Simulation summary

| Formula | Symmetry | Case | experimental value | Theory | Remark | Result |
|---|---|---|---|---|---|---|
| orthorhombic Al2GaPAs2(001) slab | Immm, no. 71 | t_film = 5.7 Å | - | optB88-vdW | - | work function 4.77 eV |
| tetragonal In8NiSc2 | P4/mmm, no. 123 | - | - | DFT (r2SCAN) | - | density of states within about 0.4 eV of the Fermi level 0.377 states/eV per atom |
| MgBi2O4 | C2/m | - | - | hybrid DFT (HSE06) | - | theoretical band gap 3.33 eV |
| trigonal Al3NbTi2(10-10) slab | P-3m1, no. 164 | t_film = 7.8 Å | - | optB88-vdW | - | density of states within about 0.2 eV of the Fermi level 0.879 states/eV per atom |
| tetragonal NiCuLaGe2 | P4/nmm, no. 129 | - | - | vdW-DF2 | - | density of states within about 0.2 eV of the Fermi level 0.460 states/eV per atom |
| monoclinic RuAsS | P21, no. 4 | - | RuAsS (arsenopyrite type, P21/c): optical gap = 1.2 eV (298 K, approximate, diffuse reflectance) | GW (G0W0@PBE) | - | theoretical band gap 1.50 eV |
| RbGaSbH | P3m1 | (11-20) surface, 6.5 Å film | - | N12 | - | ionization potential 3.40 eV |
| monoclinic BiTe2 | C2/m, no. 12 | sulfur dopant on a tellurium site (site 3 of 4), 1 of 24 replaced | - | rVV10 | - | substitution energy -0.25 eV |
| monoclinic Ni4TiZrHfP4 | Pm, no. 6 | - | - | BEEF-vdW | doubtful: the average over energy may be far from the value at the Fermi level itself, and can even change the other way | density of states within about 0.4 eV of the Fermi level 0.394 states/eV per atom |
| Ta2NbCr5N4 | P4mm | neutral N vacancy (next to 1 Cr, 4 Nb and 1 Ta), 48-atom cell, from the pure elements | - | DFT (r2SCAN) | doubtful: it includes the strain energy of another functional's geometry | formation energy 2.71 eV |
| rhombohedral indium(III) telluride (In2Te3) | R-3c, no. 167 | (10-11) surface, t_film = 9.2 Å | - | DFT (r2SCAN) | - | electron affinity 4.91 eV |
| triclinic Al4W | P1, no. 1 | copper dopant on an aluminum site (site 5 of 7), 1 of 24 replaced | - | r2SCAN+rVV10 | - | density of states within about 0.4 eV of the Fermi level 0.306 states/eV per atom |